Calculated properties

AuSn2In in P4/mmm; DFT-r2SCAN; ρλ along the c-axis 9.052 10⁻¹⁶ Ω m²
CuSn in P21/m; DFT (LDA); DOS near EF (about ±0.2 eV) 0.327 states/eV per atom; average Fermi velocity 11.13 10⁵ m/s
Cu2SiTe2S in Cm; DFT-PBEsol; calculated band gap 0.00 eV
Hf2N in I41/amd, on the lattice of Ti2N; HSE12s; calculated band gap 0.00 eV
FeCo2PdN in P4/mmm; DFT-PBEsol (remark: without LO-TO splitting); top zone-centre optical mode 618 cm-1
ZrPtAl in P-62m; DFT-PBEsol; DOS near EF (about ±0.2 eV) 0.448 states/eV per atom
ThCr2Si2-type LaNi2As2; DFT-HSE06; calculated band gap 0.00 eV
TiZrZn2 in P4/mmm; DFT-PBEsol; cell volume per atom 16.3 Å³ per atom